Computed values

We ran DFT (LDA) on the (11-20) VSiC2 surface (P3m1, #156) (7.8 Å thick) (remark: doubtful: it includes the strain energy of another functional's geometry) and found that its surface energy is 2.52 J/m2.

We ran optB88-vdW on the (10-10) surface of Zr3CN2 (P-3m1) (5.6 Å film) (remark: doubtful: it includes the strain energy of another functional's geometry) and found that its surface energy is 3.04 J/m2.